Q: What does r²SCAN+rVV10 give for K2HF (P4/mmm)?
A: The D_calc is 2.07 g/cm^3 and the E_coh is 2.89 eV/atom.